DFT results

zinc-blende CdSe [F-43m], (110) surface, 6.5 Å film by PBE -> calculated E_g^dir 1.490 eV [experiment: bulk CdSe (zincblende, F-43m): band gap = 1.7 eV (300 K)]
Mg2AlTaO6 [Fm-3m] by r2SCAN -> calculated energy gap 2.4 eV
S-phase MgCuAl2, Au on the Cu site (AuCu), 25% Au by PBEsol -> electronic DOS in a window of about ±0.4 eV centered on the Fermi energy 0.276 states/eV per atom
Ga2Al2GeO8 [C2/m, #12] by r2SCAN -> conduction-band effective mass 0.36 m_0
InGaSc4N6 [Cm, #8] by PET-OMat-S (machine-learned potential) -> incompressibility 142 GPa
InGaPAs [Cm] by PBE+D3(BJ) (remark: doubtful: it includes the strain energy of another functional's geometry) -> ΔH_f -0.2 eV per atom
tin carbide [P6_3mc, #186], N on the C site (NC) (site 2 of 3), 1 in 24 by PBEsol (remark: doubtful: the moment doesn't fit the electron count, so bands are partly filled on this k-mesh) -> total magnetization of the cell 0.556 μ_B, maximum local spin moment 0.066 μ_B
PdCrSb2, (10-10) thin film, about 7 Å thick, with P for the outermost Sb by PBE -> work function Φ 4.8 eV
zinc-blende Si0.5Sn0.5(110) surface, 10.6 Å film, hydrogen-capped by PET-OMAD-S (machine-learned potential) -> surface energy referenced to the bulk and molecular H2 0.305 J m⁻²
ordered MgGe0.5Si0.5N2 [Pc, #7], Bi on the Ge site (BiGe), 1 in 4 by r2SCAN -> calculated widest gap in the density of states around E_F 1.558 eV, calculated HOMO-LUMO energy gap ΔE_HL 0.532 eV
Li4SrPb3N4 [I-42m, #121] by PBE -> density ρ 6.232 g/cm3, avg. NN distance r_NN 2.168 Å, a-axis length 5.492 Å, cell parameter along the c axis 14.01 Å, average distance from Sr to its 4 nearest neighbors 2.568 Å, average distance from Pb to its 4 nearest neighbors 2.631 Å
C49 TiSi2 [Cmcm], (001) surface, 5.3 Å film by rSCAN -> electronic DOS in a window of about ±0.2 eV centered on the Fermi energy 0.471 states/eV per atom